First-principles data

With non-spin-polarized r2SCAN+rVV10//rev-vdW-DF2, we obtain for MoF$_3$* → MoF$_2$* + F* on Mo(110) (remark: the same calculation in rev-vdW-DF2 missed its lab check; these minima needn't be the lowest) an E$_a$,fwd (from the adjacent pre-TS minimum) of 0.026 eV and a reverse barrier height measured from the first local minimum past the saddle point of 0.846 eV.

Calculations on cyclo[C(C)CHCHCHCH](ads) + O(ads) → cyclo[C(C)CCHCHCH](ads) + OH(ads) on Rh(211) with non-spin-polarized r2SCAN+rVV10//rev-vdW-DF2 in VASP (remark: the same calculation in rev-vdW-DF2 missed its lab check; these minima needn't be the lowest) yield an E$_a$,fwd (from the adjacent pre-TS minimum) of 1.055 eV and a reverse barrier height measured from the first local minimum past the saddle point of 0.535 eV.